Simulation summary

When an O atom (bonded to H and C, and to Al of the surface) of intact adsorbed EtOH on clean (110)-oriented NiAl surface (coverage 1.08 × 10¹⁴ cm⁻²) is calculated with RPBE ΔSCF on r²SCAN+rVV10 geometries (remark: not checked against measurements), the core-level O 1s binding-energy shift (relative to O bonded to H and C in gaseous EtOH, after adding the adsorbate-free surface's work function) is -0.28 eV.
When an O atom (bonded to Al and 2 Ru of the surface) of reacted N2O (split into N2 (on Ru) and O (on Al and Ru)) on clean (110)-oriented RuAl surface (coverage 1.00 × 10¹⁴ cm⁻²) is calculated with r²SCAN ΔSCF on r²SCAN+rVV10 geometries (remark: not checked against measurements; other products may be lower), the ΔBE(O 1s) vs. O bonded to N in N₂O(g) (adsorbate-free surface work function Φ added) is -7.22 eV, the O 1s XPS shift due to initial-state effects, relative to N-bound O in N₂O vapor, after adding the work function of the surface without adsorbate is -2.03 eV and the final-state term of ΔBE(O 1s) vs. O bonded to N in gas-phase N₂O, after adding the work function Φ of the adsorbate-free surface is -5.19 eV.